monoclinic AgPb2ClBr4 (100) surface (C2/m), 11.9 Å film by HSE12 => calculated band gap 3.4 eV
monoclinic Ba3LaO4 (010) surface (C2/m), 9.4 Å film by r2SCAN => calculated band gap 0.0 eV
tetragonal YScSb (P4/nmm) by r2SCAN => calculated band gap 0.0 eV
tetragonal Ta4In (I4/m) by HSE06 => calculated band gap 0.0 eV
orthorhombic InAlTe3 (Cmc2_1) by MN12-SX => calculated band gap 0.9 eV
Y2RhNiAl, (100) surface slab, about 8 Å thick (on the ordered crystal's own axes), with In for the outermost Al by PBEsol+DMFT => calculated band gap 0.0 eV
tetragonal SrRu2SiP (I4mm) by HSEsol => calculated band gap 0.0 eV
MnAu8Cu2, (110) surface slab, about 8 Å thick (on the ordered crystal's own axes) by WC => calculated band gap 0.0 eV
Cr3CoTe8 (C2/m), sheet, 1 layer by HSE12s => calculated band gap 0.0 eV
monoclinic RbNa4I5 (010) surface (C2/m), 4.6 Å film by HSE03 => calculated band gap 4.3 eV
orthorhombic SrAu2Ge2 (Fmmm) by r2SCAN => calculated band gap 0.0 eV
MgTl2SiTe4 (I-42m), (100) surface, 12.5 Å film by r2SCAN => calculated band gap 1.1 eV
orthorhombic Ir4Cu3Ni (Fmm2) by r2SCAN => calculated band gap 0.0 eV
Lu2Zr2O7 (C2/m), (010) surface, 9.2 Å film by HISS => calculated band gap 5.7 eV
MgSc4C2S (P-6m2), (11-20) surface, 6.7 Å film by HSE06 => calculated band gap 0.0 eV
ZrIr2Zn (Fm-3m), (110) surface, 4.4 Å film by r2SCAN+SOC => calculated band gap 0.0 eV